Calculated properties

Compound  Space group  System  Method  Average DOS within approximately ±0.4 eV of the Fermi level [states/eV per atom]
La$_2$Ir$_4$Sn$_3$Ge  P$\bar{4}$m2  neutral germanium-on-tin antisite (Ge$_{Sn}$) (4-fold site), 30-atom cell  hybrid DFT (HSE06)  0.439